Calculated properties

crystal  symmetry  system  method  remark  result
wurtzite GaN  P63mc  Ca on Ga's site next to Cd on Ga's site, charge +1, spin 3/2, about C1 symmetry  HSE06  a state with opposed spins is lower; the ground state is unsure  net spin on all the Ca atoms 0.07 electrons; net spin on all the Cd atoms 0.06 electrons; net spin on all the Ga atoms -0.08 electrons; net spin on all the N atoms 2.95 electrons
α-Al2O3(0001) fluorinated with 15.3 bridging F per nm²  -  recoil ejection of AlF from the surface, kick along the outward normal to the group AlF as a whole with ligands that it shared with its neighbours, which has 3 Al-O, 2 Al-F and 1 F-Al bonds to the surface and whose Al lies 0.84 Å below the highest atom, 1.37 nm² cell at 0 K, one trajectory after a recoil of 7.416 eV, the departing fragment being the kicked atoms with any ligands that hung on them, less any that have broken away  r2SCAN molecular dynamics  may be off, as the trajectory didn't conserve energy well  magnetic moment within the departing fragment's atomic spheres (at 9.66 fs) 0.00 μB; magnetic moment within the departing fragment's atomic spheres (at 23.48 fs) 0.00 μB; magnetic moment within the departing fragment's atomic spheres (at 39.44 fs) 0.00 μB; magnetic moment within the departing fragment's atomic spheres (at 59.3 fs) 0.00 μB; magnetic moment within the departing fragment's atomic spheres (at 77.01 fs) 0.00 μB; magnetic moment within the departing fragment's atomic spheres (at 106.74 fs) 0.00 μB